Simulation summary

the gas-phase dissociative ionization e⁻ + Co(NH2)(chd) → Co(NH2)⁺ + chd + 2 e⁻, chd: 1,3-cyclohexadiene by ωB97M-V//ωB97X-D3(BJ) (remark: not checked against measurements; a ground state's spin is unsure) → minimum energy thermochemically required for the reaction at 0 K 9.03 eV
reaction TeH(CF3)(g) + e⁻ → TeH⁺(g) + CF3(g) + 2e⁻ by PBE0-D3(BJ)//ωB97X-D3(BJ) (remark: not checked against measurements) → minimum energy thermochemically required for the reaction at 0 K 11.14 eV
gas-phase DEA pathway from Ga(SH)3 to the fragment anion SH⁻ and its neutral counterpart Ga(SH)2 by B2GP-PLYP-D3(BJ)//ωB97X-D3(BJ) (remark: not checked against measurements) → minimum energy thermochemically required for the reaction at 0 K 1.26 eV
reaction SnF2Br(g) + e⁻ → SnF2⁺(g) + Br⁻(g) + e⁻ by B2GP-PLYP-D3(BJ)//ωB97X-D3(BJ) (remark: not checked against measurements) → minimum energy thermochemically required for the reaction at 0 K 8.91 eV
electron-attachment-induced cleavage of vapor-phase MoO2H into neutral Mo(O)H and the atomic oxygen anion by B2GP-PLYP-D3(BJ)//ωB97X-D3(BJ) (remark: not checked against measurements) → minimum energy thermochemically required for the reaction at 0 K 5.36 eV
dissociative ionisation of gas-phase HOCH2CH2OH by electron impact, giving CH2OH⁺, neutral CH2OH and 2 outgoing electrons, parent molecule: ethylene glycol by ωB97M-V//ωB97X-D3(BJ) → minimum energy thermochemically required for the reaction at 0 K 11.04 eV
gas-phase dissociative ionization e⁻ + Zr(MeCp)2Me → Zr(MeCp)2⁺ + CH3 + 2 e⁻ by PBE0-D3(BJ)//ωB97X-D3(BJ) (remark: not checked against measurements) → minimum energy thermochemically required for the reaction at 0 K 7.89 eV
gas-phase dissociative ionization e⁻ + InHEt → InH + C2H5⁺ + 2 e⁻ by CCSD(T)//ωB97X-D3(BJ) (remark: not checked against measurements) → minimum energy thermochemically required for the reaction at 0 K 8.97 eV